Compound  Symmetry  Case  Functional  Remark  Result
GaN  P63mc  interstitial Mg at the threading edge (a-type) dislocation, Burgers vector 1/3⟨11-20⟩, line along [0001], glide plane (1-100), core structure: 5/7 ring, one defect per 10.4 Å of line  r²SCAN  this method missed its lab check in Si; the core shifts or is rebuilt, so it depends on the defects' spacing  Eb to the dislocation (Eb > 0 attractive), EF − E_VBM = 1.14 eV 4.28 eV; Eb to the dislocation (Eb > 0 attractive), EF − E_VBM = 1.99 eV 6.12 eV
AlN  P63mc  Al vacancy at the threading edge (a-type) dislocation, Burgers vector 1/3⟨11-20⟩, line along [0001], glide plane (1-100), core structure: 4 ring, one defect per 10.0 Å of line  HSE06 on r²SCAN geometries  the same calculation in r2SCAN missed its lab check in Si; may include the metastable core's own relaxation  Eb to the dislocation (Eb > 0 attractive), EF − E_VBM = 0.5 eV 7.55 eV; Eb to the dislocation (Eb > 0 attractive), EF − E_VBM = 3.72 eV 4.07 eV
Cu  Fm-3m, no. 225  substitutional Ni on the Cu site at the 1/2⟨110⟩ edge dislocation, b = 1/2⟨110⟩, ξ ∥ ⟨112⟩, (111) glide plane, defect repeated periodically every 8.7 Å along the line  r²SCAN on PBEsol geometries  this method missed its lab check  dislocation binding energy Eb (Eb > 0 means attraction) 0.03 eV
GaAs  F-43m, no. 216  Fe_Ga substitutional defect at a 90° Shockley partial with As core, Burgers vector 1/6⟨112⟩, line along ⟨110⟩, glide plane (111), core structure: glide set, with the double-period reconstruction, one defect per 16.0 Å of line  HSE06 on r²SCAN geometries  the same calculation in r2SCAN missed its lab check in Si; includes the potential of a charged line, which depends on the cell  Eb to the dislocation (Eb > 0 attractive), EF − E_VBM = 0.25 eV 0.65 eV; Eb to the dislocation (Eb > 0 attractive), EF − E_VBM = 1.11 eV 0.76 eV
Mo  Im-3m, no. 229  substitutional Ru on the Mo site at the 1/2⟨111⟩ edge dislocation, b = 1/2⟨111⟩, ξ ∥ ⟨112⟩, (110) glide plane, defect repeated periodically every 7.7 Å along the line  r²SCAN on PBEsol geometries  this method missed its lab check in other metals  dislocation binding energy Eb (Eb > 0 means attraction) 0.95 eV
Si  Fd-3m, no. 227  interstitial Cr at the perfect screw dislocation, Burgers vector 1/2⟨110⟩, line along ⟨110⟩, core structure: glide set, reconstructed with a double period, one defect per 15.4 Å of line  r²SCAN  this method missed its lab check; the clean core has a lower form, which was corrected for  Eb to the dislocation (Eb > 0 attractive), EF − E_VBM = 0.21 eV 0.67 eV; Eb to the dislocation (Eb > 0 attractive), EF − E_VBM = 0.57 eV 0.86 eV
SiC  P63mc  Si vacancy at the C core of the basal 90° Shockley partial, 4H polytype, Burgers vector 1/3⟨1-100⟩, line along ⟨11-20⟩, glide plane (0001), core structure: glide set, with the single-period reconstruction, one defect per 12.3 Å of line  r²SCAN  this method missed its lab check in Si; may include the metastable core's own relaxation; a neighbour fills the vacancy at the core or in the bulk  segregation energy from the bulk (charge state +1) to the dislocation core (charge state 0), Fermi level at mid-gap, sign chosen so that positive means attraction 3.59 eV; defect–dislocation interaction energy at defect charge q = +2, with attraction counted as positive 3.02 eV; defect–dislocation interaction energy at defect charge q = +1, with attraction counted as positive 3.13 eV; defect–dislocation interaction energy at defect charge q = 0, with attraction counted as positive 4.02 eV
Rh  Fm-3m, no. 225  substitutional Bi on the Rh site at the 1/2⟨110⟩ 60° dislocation, b = 1/2⟨110⟩, ξ ∥ ⟨110⟩, (111) glide plane, defect repeated periodically every 8.0 Å along the line  r²SCAN on PBEsol geometries  this method missed its lab check in other metals  dislocation binding energy Eb (Eb > 0 means attraction) 0.95 eV
Ge  Fd-3m, no. 227  phosphorus on the germanium site at the undissociated screw dislocation, Burgers vector 1/2⟨110⟩, line along ⟨110⟩, core structure: glide set, reconstructed with a double period, one defect per 16.1 Å of line  dielectric-dependent r²SCAN hybrid on r²SCAN geometries  the same calculation in r2SCAN missed its lab check in Si; the clean core has a lower form, which was corrected for; an electronic state is unsure  defect–dislocation interaction energy at defect charge q = +1, with attraction counted as positive 0.20 eV
Nb  Im-3m, no. 229  fluorine interstitial at a screw dislocation with Burgers vector b = 1/2⟨111⟩, b = 1/2⟨111⟩, line direction ⟨111⟩, defect spacing of 8.5 Å along the line  RPBE on PBEsol geometries  the same calculation in r2SCAN missed its lab check in other metals  dislocation binding energy Eb (Eb > 0 means attraction) 0.10 eV
Ru  P63/mmc  interstitial N at the prismatic ⟨a⟩ edge dislocation, Burgers vector 1/3⟨11-20⟩, line along [0001], glide plane (1-100), one defect per 8.5 Å of line  RPBE on PBEsol geometries  the same calculation in r2SCAN missed its lab check in other metals  dislocation binding energy Eb (Eb > 0 means attraction) 1.90 eV
Ir  Fm-3m, no. 225  substitutional Sn on the Ir site at the 1/2⟨110⟩ 60° dislocation, b = 1/2⟨110⟩, ξ ∥ ⟨110⟩, (111) glide plane, defect repeated periodically every 8.1 Å along the line  r²SCAN on PBEsol geometries  this method missed its lab check in other metals  dislocation binding energy Eb (Eb > 0 means attraction) 1.07 eV
Fe  Im-3m  interstitial C at the 1/2⟨111⟩ edge dislocation, Burgers vector 1/2⟨111⟩, line along ⟨112⟩, glide plane (110), one defect per 7.0 Å of line  RPBE  the same calculation in r2SCAN missed its lab check; functionals differ widely in iron  dislocation binding energy Eb (Eb > 0 means attraction) 0.65 eV
W  Im-3m, no. 229  W-site Bi impurity at the screw dislocation (b = 1/2⟨111⟩), b = 1/2⟨111⟩, line direction ⟨111⟩, defect spacing of 8.2 Å along the line  GGA-PBEsol  the same calculation in r2SCAN missed its lab check  dislocation binding energy Eb (Eb > 0 means attraction) 1.12 eV